First-principles data

Q: What does r2SCAN meta-GGA give for an O atom (bonded to 1 Ga and 3 Zn at 1.93 to 2.05 Å) in Ga-Zn-O in the amorphous phase (Ga:Zn at. ratio 1:5) (non-defective cell, melt-quench realization 3) (remark: such values missed their lab check; a learned potential made the glass)?
A: The ¹⁷O quadrupolar coupling constant C_Q is -2.32 MHz and the quadrupolar asymmetry parameter ηQ is 0.87.

Task: estimate the HSE06 ΔSCF on r2SCAN+rVV10 geometries result for a surface Ga atom (bonded to 3 O, and to O of the adsorbate; 0.2 Å below the adsorbate-free surface's top heavy atom) beside intact adsorbed hexafluoroacetylacetone (enol) on β-Ga2O3 (010) surface without adsorbates (adsorption density 0.73 nm⁻²) (remark: its lab check passed, but had no case like this; the surface is metastable, as it has a lower form; its calibration, in a metal, may not carry over; at best metastable, as a reacted form is lower; a bond of the surface opens).
Answer: Ga 2p3/2 BE (vs. E_vac of the adsorbate-free surface, one-point calibration to experiment) 1123.27 eV

Q: What does HISS give for Ru on Si's site in 3C-SiC (F-43m) (net spin 1 μB at charge +1 and 0 μB at charge 0)?
A: The mass-weighted displacement ΔQ between charge states +1 and 0 is 0.49 amu^½ Å and the largest single-atom relaxation between charge states +1 and 0 is 0.03 Å.

Q: What does r2SCAN meta-GGA give for H on an interstitial site at the Shockley partial with a 90° angle between Burgers vector and dislocation line in cubic carbon (C) (Fd-3m) (Burgers vector 1/6⟨112⟩, line along ⟨110⟩, glide plane (111), core structure: glide set, with the double-period reconstruction, one defect per 10.1 Å of line)?
A: The shortest bond length of H at the dislocation core in the 0 charge state is 1.19 Å, the q_Löwdin(H) at the dislocation core, defect charge q = 0 is 0.19 e, the Hirshfeld-projected atomic moment of hydrogen at the dislocation core for defect charge 0 is 0.05 Bohr magnetons, the lowest-energy site to core center distance (q = 0) is 1.7 Å and the Voronoi excess volume, before segregation, of its most favourable core site at charge 0 is 7.6 %.

Task: estimate the HSE06 on r2SCAN geometries result for a Zn atom (bonded to 4 O; 2.94 Å from the defect) at an O vacancy with one H 2.9 Å away (charge -1; as H on metal; the missing O was bonded to 1 Ga and 3 Zn; the metals nearest to the vacant site are Zn at 1.7 Å, Ga at 1.7 Å, Zn at 1.7 Å, Zn at 2.6 Å and Zn at 2.9 Å) in amorphous oxide with a metal composition of In:Ga:Zn = 1:3:6 (remark: such values missed their lab check; a learned potential made the glass; metals trap two of the electrons, and in HSE06 such forms are almost never as stable as charge +1).
Answer: ⁶⁷Zn quadrupolar coupling constant C_Q 26.2 MHz

Task: estimate the HSE06-D3(BJ)//r2SCAN+rVV10 result for the etch step Cl2(g) → Cl (held as an anion, near the surface but with no covalent bond to it) + Cl (on the site's neighbour Si and the site's own Si), with the surface's Si-Si (the named bond) parted (the first reaction of Cl2 near the Si-Si back bond of (*Ge)(*Si)SiCl2; once the site has reacted with 1 Cl2; Ge in place of one of the site's Si neighbours) on Si(100)-(2×1), with one Cl on each dimer atom (1.18 nm² cell) (remark: r2SCAN+rVV10 missed its lab check on barriers; another bond may react more easily; includes the strain of a crowded layer).
Answer: Ea (from the adsorbed state) 0.96 eV, saddle-point energy relative to the separated-reactant asymptote 0.75 eV, backward barrier 0.27 eV and overall reaction barrier, taken as the greatest climb from any state to one after it 0.96 eV

Q: What does r2SCAN+rVV10 give for (Y,Gd):ZrO2, tetragonal P42/nmc, 3.12% Y plus 3.12% Gd cation-site substitution with compensating vacancies on 1.56% of O sites (relaxed lattice parameters and positions (zero stress), one Zr30YGdO63 SQS, no configurational averaging)?
A: The density (ρ) is 6.135 g/cm3 and the effective frequency of the polar phonons is 225 cm^-1.

Q: What does RPBE give for cubic scandium trialuminide (Al3Sc) (Pm-3m) (L12 phase, uniaxially strained perpendicular to the (111) planes, in-plane lattice constrained) (remark: not checked against measurements)?
A: The theoretical strength in uniaxial strain, taken at the first true-stress peak is 13.5 GPa and the ε_eng at peak tensile stress is 21 %.